| Crystal | Symmetry | Theory | F_vib including zero-point energy at 50 K [meV/atom] | F_vib including zero-point energy at 100 K [meV/atom] | F_vib including zero-point energy at 200 K [meV/atom] | F_vib including zero-point energy at 298 K [meV/atom] | F_vib including zero-point energy at 600 K [meV/atom] | F_vib including zero-point energy at 1000 K [meV/atom] |
|---|---|---|---|---|---|---|---|---|
| hexagonal Mn3Sn | P63/mmc | r2SCAN | 28 | 24 | 5 | -26 | -163 | -405 |
| CuNb3O8 | P21/c, monoclinic | r2SCAN | 65 | 64 | 54 | 38 | -51 | -223 |